Simulation summary

Crystal & Symmetry & Method & G$_{H}$ [GPa] & Young's modulus (Voigt–Reuss–Hill average) [GPa] & Elastic tensor component C$_{11}$ [GPa] & Elastic tensor component C$_{12}$ [GPa] & Elastic tensor component C$_{13}$ [GPa] & Elastic tensor component C$_{33}$ [GPa] \\
\hline
ordered Ga$_{2.5}$Al$_{2.5}$C$_{3}$As & P3m1 & MACE-MPA-0 (machine-learned potential) & 38.30 & 103.6 & 164.6 & 93.69 & 83.95 & 206.7 \\